Computed values

Calculations on the (100) surface plane of monoclinic FePt (No. 12) (film 4.3 angstroms in thickness) with DFT (r2SCAN) yield an electron work function of 4.89 eV.